Within B3LYP-D4/C-PCM, the TS3 structure on the In–As cleavage pathway of In(OH)2(H2O)-AsH2 (a molecular model of InAs) reacting with HF in water (2 further explicit waters, etchant at 1 mol/L, a path on which the metal first binds the new group; at this point: In-As breaks) is found to have a d(In–As) for the bond to the leaving group of 3.649 Å and an unsigned wavenumber of the imaginary mode of 40 1/cm.